Computed values

Compound	System	Theory	Remark	Result
substrate-free HfO$_2$ film with a thickness of 8 cation layers, cut parallel to the (011) plane of the polar Pca21 crystal	polarization along c, fluorine substituted for oxygen 2:1 on both surfaces, 1 O replaced per surface per 37 Å² cell	one-shot HSE06 on r2SCAN+rVV10 orbitals and geometries	not checked against measurements; it may have no barrier to the lower form; only metastable; the k-mesh can miss a band edge	electron affinity (from the bulk band edge, polarization's positive face) 2.02 eV; electron affinity (from the bulk band edge, polarization's negative face) 3.34 eV
m-ZrO$_2$ (010) slab in vacuum (P21/c, 6 cation layers)	after adsorption of 2 H$_2$O per 27 Å² on each of the two surfaces	one-shot HSE06 on r2SCAN+rVV10 orbitals and geometries	not checked against measurements; sensitive to the arrangement of H; the k-mesh can miss a band edge	electron affinity (from the bulk band edge, face with the higher vacuum level) 1.48 eV; electron affinity (from the bulk band edge, face with the lower vacuum level) 0.93 eV
a free-standing (100) film of 12 cation layers cut from polar orthorhombic (Pca21) Hf0.5Zr0.5O2	polar axis c, Hf and Zr in alternate planes, bare	one-shot HSE06 on r2SCAN+rVV10 orbitals and geometries	not checked against measurements; the k-mesh can miss a band edge	electron affinity (from the bulk band edge, polarization's positive face) 2.72 eV; electron affinity (from the bulk band edge, polarization's negative face) 3.18 eV